First-principles data

According to HSE06, a complex of interstitial fluorine and substitutional oxygen on the nitrogen site in gallium nitride (GaN) (charge +1, spin 1/2, about C1 symmetry, nucleus: N with 3 Ga at 1.89 to 1.95 Å, with the most spin) (remark: this charge is never the stable one) has a nitrogen-14 hyperfine interaction tensor eigenvalue closest to zero of -6.78 MHz, a principal component of A(¹⁴N) with the second-largest magnitude of -6.94 MHz, an A(¹⁴N) principal value (largest in magnitude) of 111 MHz and a core spin-polarisation contribution to the ¹⁴N Fermi contact term of -40.0 MHz.
At the LDA level, wurtzite AlN with Ca on 16.7% of the cation sites and Sn on 16.7% of the cation sites (stress-free, one quasi-random Al32Ca8Sn8N48 cell) shows an ε⊥^S (static, E ⊥ c) of 9.92 and a clamped static relative permittivity along the c axis of 11.60.
At the LDA on r2SCAN+rVV10 geometries level, a free-standing (112) film of 8 cation layers cut from tetragonal (P42/nmc) ZrO2 (indexed on a 3.6 × 3.6 × 5.2 Å cell, at +3% biaxial strain, bare) (remark: not checked against measurements) shows an energy of the equally strained parent crystal relative to the unstrained bulk monoclinic (P21/c) phase of 135.3 meV per cation.
According to r²SCAN, TiSi2 (Strukturbericht C54), (011) twin boundary, Ag on Ti site (substituting on the most open Ti site, one solute atom per 1.13 nm², with a the shortest axis and c the longest) (remark: not checked against measurements) has an energy of the segregated solute minus that of the solute on a substitutional site in bulk TiSi2 of -0.53 eV.
According to ωB97M-V/SMD//B3LYP-D4, the second transition state in the aqueous oxidation of the Si-Si bond of SiH3-SiH3 (a cluster model of silicon) by HO2⁻ (3 further explicit waters, etchant at 1 mol/L, multistep oxidation; at this point: Si-O forms, Si-Si breaks and O-O breaks) has a Wiberg bond index of the Si–Si bond to the leaving group of 0.67, an IAO charge on the central Si atom of 0.24 e, an IAO charge on the leaving Si of 0.71 e and a Wiberg bond order (WBO) of the forming silicon–oxygen bond of 0.14.
According to PBE0-D3(BJ)//ωB97X-D3(BJ), the gas-phase dissociative electron attachment e⁻ + Ga(SMe)3 → Ga(SMe)2 + SMe⁻ (remark: not checked against measurements) has a 0 K thermochemical threshold energy of 1.58 eV.
According to RPA@PBEsol//r2SCAN+rVV10, SiH3(NMe2) adsorbed on α-cristobalite SiO2(101) with 4.9 single silanols per nm² (non-dissociative adsorption, θ = 0.61 nm⁻²) (remark: not checked against measurements) has an E_ads (negative for stable adsorption) of -0.59 eV.
According to optB86b-vdW on r2SCAN geometries, interstitial aluminum in tetragonal Ti2CN [I41/amd] (ordered alloy) (remark: not checked against measurements) has a dissolution energy of Al, referenced to bulk Al of 7.30 eV.
According to B2GP-PLYP-D3(BJ)//ωB97X-D3(BJ), the gas-phase dissociative ionization e⁻ + SiH2(NCMe) → SiH2 + MeCN⁺ + 2 e⁻ (NCMe: acetonitrile) (remark: not checked against measurements) has a 0 K thermochemical threshold energy of 12.97 eV.
According to HSE06-D3(BJ)//r2SCAN+rVV10, the reaction H2O(g) → OH* + H* (dissociative adsorption) at two neighbouring atoms of a step's edge (bare Si and bare Si) on otherwise H-covered Si(001)-2×1 with unrebonded SB steps (4.73 nm² cell) (remark: not checked against measurements) has an adsorption energy before reaction (negative if bound) of -0.89 eV and an E_rxn (product vs. separated reactants) of -2.79 eV.
According to ωB97M-V//PBE0-D3(BJ), the gas-phase reaction Ca(iPr-amd)2 + H2O → Ca(OH)(iPr-amd) + HiPr-amd (iPr-amd: N,N'-diisopropylacetamidinato) (remark: not checked against measurements; the saddle lies below the separated products; the reactants first form a complex; the barrier from the reactants' complex may be much higher) has an apparent enthalpy barrier of the single step at 298 K, relative to infinitely separated reactants of -69.7 kJ/mol, a one-step free-energy barrier at T = 298 K and p = 1 bar, measured from the isolated reactants of -18 kJ/mol, a one-step free-energy barrier at T = 500 K and p = 1 bar, measured from the isolated reactants of 18 kJ/mol and a one-step free-energy barrier at T = 700 K and p = 1 bar, measured from the isolated reactants of 53 kJ/mol.
According to PBEsol + Boltzmann transport with a constant mean free path, cubic PtAg3 [Pm-3m] (cell and coordinates from the r²SCAN meta-GGA) (remark: the same calculation in r2SCAN missed its lab check) has a weak-field ordinary Hall coefficient at 295 K of -0.698 ×10⁻¹⁰ m³/C.
According to HSE06, Ba3Ga2Al3 [P63/mmc] (r2SCAN structure) has a mean Fermi velocity vF of 5.01 ×10⁵ m/s.
At the r2SCAN + transition-state theory with a kT/h prefactor level, a regular Si-O bond near the interface of HfO2/SiO2 on Si0.75Ge0.25(001) strained to Si (0.5 Å into the amorphous SiO2 from interface 1, the upper (001) face of Si0.75Ge0.25 against SiO2, total charge 0, reaction: Si-O + H2 → Si-H + H-O) (remark: one path at one site in one model; may include a change elsewhere in the stack; the reactants have a lower arrangement; not checked against measurements) shows a base-10 logarithm of the zero-point-corrected forward rate in s⁻¹ at 125 °C of -12.0 and a base-10 logarithm of the zero-point-corrected forward rate in s⁻¹ at 400 °C of -1.6.
At the transition-state theory on ωB97M-V//r2SCAN+rVV10 level, the reaction O-H* + HfCl4 → O-HfCl3* + HCl (first ligand exchange) on amorphous Al2O3 with 7.2 OH per nm² (1.11 nm² cell) (remark: r2SCAN+rVV10 missed its lab check on barriers; one patch of a glass that a learned potential made; other bonds change too; the products lie above the transition state; the saddle may be that of another motion) shows a log10 of the rate coefficient in s⁻¹ for crossing the barrier out of the adsorbed state at 100 °C of 4.0, a log10 of the rate coefficient in s⁻¹ for crossing the barrier out of the adsorbed state at 200 °C of 6.3, a log10 of the rate coefficient in s⁻¹ for crossing the barrier out of the adsorbed state at 300 °C of 7.8 and a log10 of the rate coefficient in s⁻¹ for crossing the barrier out of the adsorbed state at 400 °C of 8.8.
According to optB88-vdW//rev-vdW-DF2, the Al(CH2CHCH2)(C2H5)* fragmentation step giving Al(C2H5)* + CH2CHCH2* on a RhAl(110) slab with an Al/Rh mixed termination (remark: the same calculation in rev-vdW-DF2 missed its lab check; a bond is so stretched that an adsorbate may be little more than its pieces) has an activation energy (Ea) relative to the adsorbed reactant state of 0.19 eV.
At the scalar-relativistic ωB97M-V level, the O + Tl system (two neutral atoms in free space) (most stable electronic state found, E = 0 for the dissociated atoms) (remark: not checked against measurements; lacks spin-orbit coupling, which matters here) shows an interaction energy ΔE_int at 0.8 Å of 195.9 eV, an interaction energy ΔE_int at 0.9 Å of 120.0 eV, an interaction energy ΔE_int at 1 Å of 74.15 eV, an interaction energy ΔE_int at 1.1 Å of 44.93 eV, an interaction energy ΔE_int at 1.2 Å of 26.21 eV and an interaction energy ΔE_int at 1.3 Å of 14.35 eV.
According to RPBE//rev-vdW-DF2, Rh(C2H4) on the (111) surface of rhodium (remark: the same calculation in rev-vdW-DF2 missed its lab check) has a formation energy (reference species: Rh(s), CH4(g), H2(g)) of 2.67 eV.
At the r²SCAN level, a Zn atom (neighbours O at 1.87, 1.95 and 2.02 Å; H at 1.64 Å; nearest metal Zn at 2.75 Å; 1.64 Å from the defect) at an O vacancy holding one H (charge +1; as H on metal; the missing O was bonded to 4 Zn; nearest metals Zn at 1.7 Å, Zn at 2.0 Å, Zn at 2.4 Å, Zn at 2.6 Å and Zn at 3.4 Å) in amorphous indium zinc oxide with an atomic In:Zn ratio of 1:3 (remark: such values missed their lab check; a learned potential made the glass; includes a lasting rearrangement of the glass) shows a C_Q(⁶⁷Zn) of 17.0 MHz and an EFG tensor asymmetry of 0.50.
According to r2SCAN+rVV10//rev-vdW-DF2, the splitting of surface-bound MoO2(NH)Br into surface-bound MoO2(NH) and one bromine adatom on the (001) face of beta-Mo2N terminated by molybdenum and nitrogen (remark: this method puts whole depositions too far uphill; the program warned about an electronic state) has a ΔE_rxn (species adsorbed separately) of 0.01 eV.
According to HSE06 on r2SCAN geometries, an O atom (bonded to 1 In, 1 Ga and 1 Zn; 3.27 Å from the defect) at interstitial H (charge +1; as a hydroxyl; nearest metals In at 2.4 Å, In at 2.7 Å, Zn at 2.8 Å, Ga at 2.8 Å and In at 2.9 Å) in amorphous-phase InGaZnO4 (remark: such values missed their lab check; a learned potential made the glass; the sign means little, as η is near 1) has a ¹⁷O quadrupolar coupling constant C_Q of -3.63 MHz.
At the B3LYP-D4/C-PCM level, the second transition state in the aqueous cleavage of the Si-F bond of Si(OH)3-F by OH⁻ (3 further explicit waters, etchant at 1 mol/L, associative path; at this point: Si-F breaks) shows a Si–F distance to the leaving group of 2.147 Å and an absolute value of the imaginary frequency of 156 cm^-1.
At the optB88-vdW//rev-vdW-DF2 level, the reaction SiH2N(C(CH3)(NCH(CH3)2))(CH(CH3)2)* → SiHN(C(CH3)(NCH(CH3)2))(CH(CH3)2)* + H* on Co/Si-terminated CoSi(100) (remark: not checked against measurements) shows a ΔE_rxn (species adsorbed separately) of 0.31 eV.
At the PBEsol level, the Σ59 (553)[1-10] symmetric tilt grain boundary in rock-salt HfN (remark: not checked against measurements; a lower structure may exist; may depend on the cell's size) shows a grain boundary formation energy of 2.250 J m⁻².
At the r2SCAN+rVV10 level, the reaction Hf(NMe2)4 → Hf(NMe2)3* + NMe2* (dissociative adsorption) on (2×2) oxygen-covered Ru(0001) surface at 1/4 monolayer coverage in hcp sites (1.01 nm² surface cell) (remark: crowded by its periodic images) shows a zero-point vibrational energy (ZPVE) correction to the barrier height, measured from the adsorbed state of -0.03 eV and a ZPE contribution to the saddle-point energy relative to the separated reactants of -0.01 eV.
According to r²SCAN, an O atom (bonded to 4 Ga; 2.65 Å from the defect) at an O vacancy holding one H (charge -1; as H on metal; the missing O was bonded to 3 Ga; nearest metals Ga at 1.7 Å, Ga at 1.9 Å, Ga at 2.2 Å, Ga at 2.7 Å and Ga at 3.2 Å) in amorphous Ga2O3 (remark: such values missed their lab check; a learned potential made the glass; metals trap two of the electrons, and in HSE06 such forms are almost never as stable as charge +1) has a ¹⁷O quadrupolar coupling constant C_Q of 3.13 MHz and an EFG tensor asymmetry of 0.36.
According to r²SCAN, V_O + F near the interface of a-Al2O3 on a-InGaZn4O7 (d_int = 2.2 Å (in a-InGaZn4O7, from interface #1)) (remark: one site in one model; shallow levels aren't counted) has a thermodynamically stable charge state for all Fermi levels in the gap of amorphous InGaZn4O7 of 1 e.
At the rev-vdW-DF2 level, the IrCl3* + Zn* → IrCl2* + ZnCl* step on the (111) surface of Ir (remark: this method puts whole depositions too far uphill; a bond is so stretched that an adsorbate may be little more than its pieces) shows a ΔE_rxn (species adsorbed separately) of -0.48 eV.
According to TASK, an O vacancy near the interface of Hf0.5Zr0.5O2 on SiO2 on Si(001) (2.3 Å into the amorphous SiO2 from interface 3, the second interface of SiO2 with Hf0.5Zr0.5O2, at a site bonded to 2 Si) (remark: one site in one model; one charge is only metastable; includes a wider rearrangement of the stack; not converged with the cell's size; the same calculation in HSE06 missed its lab check) has a trap energy ET − EV for the +2/0 transition, referenced to the Si valence band of -0.68 eV.
According to RPBE at r2SCAN's lattice, a complex of interstitial hydrogen and substitutional nitrogen on the arsenic site in gallium arsenide (GaAs) (charge +1, C3v symmetry, local vibrational mode: the highest of 4, mainly a stretch of N-H) has an ω_harm (64-site cell, 1 k-point) of 3286 cm^-1.
At the LAK on r2SCAN geometries level, an O atom (bonded to 1 In and 3 Ga at 1.83 to 2.42 Å) in amorphous indium gallium oxide with an atomic In:Ga ratio of 2:1 (defect-free quenched configuration #1) (remark: such values missed their lab check; a learned potential made the glass) shows a ¹⁷O quadrupolar coupling constant C_Q of -3.15 MHz.
According to RPBE at r2SCAN's lattice, a complex of substitutional hafnium on the silicon site and substitutional carbon on the silicon site in β-silicon nitride [P63/m] (q = -3, point group C1) (remark: the defect has a further local mode, which wasn't calculated) has a mean C–N distance (defect C to 2 N neighbours) of 1.407 Å.